Simulation summary

Crystal	Space group	System	Theory	Remark	Result
CoSi	#198	self-supporting film (orientation (100), thickness 1.31 nm), thickness: 24 atomic layers, termination on both faces: Co/Si cut 0.87 Å above the next Co/Si layer, temperature: 300 K, current direction: more conductive in-plane <100>	r2SCAN	not checked against measurements; magnetic here, unlike the bulk, perhaps spuriously; functionals differ widely on its moments	width-normalised Sharvin conductance GSh/W 3.86 G₀/nm; ballistic conductance per unit cross-sectional area 0.228 ×10¹⁵ S/m²; ballistic conductance per area normalized to the bulk value 3.47; electrical conductivity normalized to the bulk value for the same constant relaxation time 3.93; relative contribution of the higher-conductance spin channel to the ballistic conductance 50 %
Mo_B in free-standing monolayer h-BN	-	-	rev-vdW-DF2	such values missed their lab check	(1+/0) defect level above the top of the valence band 0.42 eV; (+1/0) charge transition level relative to the vacuum level -5.55 eV
low quartz (SiO2)	-	silicon interstitial (Si_i), charge state +4	r2SCAN	-	mean Bader charge per atom for 3 O atoms lying 1.9 Å from the defect center -1.59 e; O Bader charge (one atom, 2.0 Å from the defect center) -1.60 e; mean Bader charge per atom for 2 Si atoms lying 2.3 Å from the defect center 3.20 e; Si Bader charge (one atom, 3.2 Å from the defect center) 3.23 e; Si Bader charge (one atom, 3.3 Å from the defect center) 3.23 e; O Bader charge (one atom, 3.6 Å from the defect center) -1.60 e
aqueous Si-N bond scission in Si(NH2)2F-NHSiH3 (a cluster representing silicon nitride) by H3PO4 in the presence of H3O⁺	-	3 extra explicit H2O, [preassociated etchant] = 1 M, associative mechanism	ωB97M-V/SMD//B3LYP-D4	this method missed its lab check; probably overstates the barrier, as another protonated group would leave first; ωB97M-V's Si-N barriers are far below those from measured etch rates	gas-phase electronic contribution to the activation free energy at 25 °C 40.4 kJ mol⁻¹; continuum solvation contribution to ΔG‡ at 25 °C 16.8 kJ mol⁻¹; ZPE contribution to ΔG‡ at 25 °C -9.4 kJ mol⁻¹; thermal enthalpy contribution to the Gibbs free energy of activation at 25 °C 1.1 kJ mol⁻¹; activation entropy term −TΔS‡ at 25 °C -3.2 kJ mol⁻¹